Task: estimate the r²SCAN result for CaEuPb2 (P4/mmm).
Answer: enthalpy of formation -0.68 eV atom⁻¹

Task: estimate the r2SCAN+rVV10 result for vacancy-ordered double perovskite TiRb2I6.
Answer: enthalpy of formation -1.26 eV atom⁻¹

Task: estimate the r²SCAN result for Cr3Te2S2 (C2/m, No. 12).
Answer: enthalpy of formation -0.73 eV atom⁻¹

Task: estimate the r²SCAN result for ScMg2Pd5 intermetallic (I4/mmm, No. 139).
Answer: enthalpy of formation -0.76 eV atom⁻¹

Task: estimate the r2SCAN+rVV10 result for Ag2KIBr8 (P-1, No. 2).
Answer: enthalpy of formation -0.45 eV atom⁻¹

Task: estimate the r²SCAN result for TiFe14Ga intermetallic (Cmmm, No. 65).
Answer: enthalpy of formation -0.07 eV atom⁻¹

Task: estimate the r²SCAN result for Ba2Cu3Zn intermetallic (Fmmm, No. 69).
Answer: enthalpy of formation -0.03 eV atom⁻¹

Task: estimate the r2SCAN+rVV10 result for the cesium silver manganese selenide CsAgMnSe2 (I-4m2, No. 119).
Answer: enthalpy of formation -0.94 eV atom⁻¹

Q: What does r2SCAN+rVV10 give for NbSeSCl2 (P-1, No. 2)?
A: The enthalpy of formation is -1.22 eV atom⁻¹.

Q: What does r2SCAN+rVV10 give for the copper technetium iodide Cu2TcI6 (R-3, No. 148)?
A: The enthalpy of formation is -0.18 eV atom⁻¹.

Task: estimate the r²SCAN result for Mg2Zr intermetallic (Cmcm, No. 63).
Answer: enthalpy of formation 0.06 eV atom⁻¹

Q: What does r²SCAN give for Co16Ni13 intermetallic (I-43m, No. 217)?
A: The enthalpy of formation is 0.07 eV atom⁻¹.

Q: What does r²SCAN give for La2YNi2 intermetallic (P4/mbm, No. 127)?
A: The enthalpy of formation is -0.18 eV atom⁻¹.

Task: estimate the r2SCAN+rVV10 result for SnCs2SbH (P21/m, No. 11).
Answer: enthalpy of formation -0.46 eV atom⁻¹

Task: estimate the r2SCAN+rVV10 result for Tl2TeO3 (P21/c).
Answer: enthalpy of formation -1.02 eV atom⁻¹

Q: What does r²SCAN give for Ca2Au5Zn4 (Immm)?
A: The enthalpy of formation is -0.44 eV atom⁻¹.

Task: estimate the r²SCAN result for the barium plutonium ruthenium oxide Ba4PuRu3O12 (R-3m, No. 166).
Answer: enthalpy of formation -2.38 eV atom⁻¹

Task: estimate the r2SCAN+rVV10 result for TaCl2F2 (Immm, No. 71).
Answer: enthalpy of formation -2.50 eV atom⁻¹

Q: What does r2SCAN+U give for RaCoS2O8 (P-1, No. 2)?
A: The enthalpy of formation is -2.01 eV atom⁻¹.

Task: estimate the r²SCAN result for Ti3Ta intermetallic (Imm2, No. 44).
Answer: enthalpy of formation 0.07 eV atom⁻¹

Task: estimate the r²SCAN result for Y2FeRu3 intermetallic (R-3m, No. 166).
Answer: enthalpy of formation -0.27 eV atom⁻¹

Task: estimate the r²SCAN result for the titanium aluminum nitride Ti6Al2N (I4/mmm, No. 139).
Answer: enthalpy of formation -0.69 eV atom⁻¹

Task: estimate the r2SCAN+rVV10 result for the strontium terbium gold telluride SrTbAuTe3 (Cmcm, No. 63).
Answer: enthalpy of formation -1.39 eV atom⁻¹

Task: estimate the r²SCAN result for the lanthanum tantalum rhodium arsenide La2TaRh3As4 (P-4m2, No. 115).
Answer: enthalpy of formation -0.97 eV atom⁻¹

Q: What does r2SCAN+U give for CuNiF5 (P-1)?
A: The enthalpy of formation is -1.81 eV atom⁻¹.

Q: What does r²SCAN give for Mn3Ir4Al intermetallic (Pmmm, No. 47)?
A: The enthalpy of formation is -0.58 eV atom⁻¹.

Q: What does r2SCAN+U+rVV10 give for FeFr4SbCl12 (P4/mmm, No. 123)?
A: The enthalpy of formation is -1.61 eV atom⁻¹.

Q: What does r²SCAN give for the nickel aluminum carbide Ni9Al3C (P4/mmm, No. 123)?
A: The enthalpy of formation is -0.34 eV atom⁻¹.

Q: What does r²SCAN give for TaW5Mo2 intermetallic (Pbam, No. 55)?
A: The enthalpy of formation is -0.07 eV atom⁻¹.

Q: What does r²SCAN give for Sc4RhAg3 intermetallic (P4/mmm, No. 123)?
A: The enthalpy of formation is -0.46 eV atom⁻¹.

Q: What does r²SCAN give for Y11Ag4In9 intermetallic (Cmmm, No. 65)?
A: The enthalpy of formation is -0.55 eV atom⁻¹.

Q: What does r²SCAN give for La3Fe2Sn4 intermetallic (C2/m, No. 12)?
A: The enthalpy of formation is -0.54 eV atom⁻¹.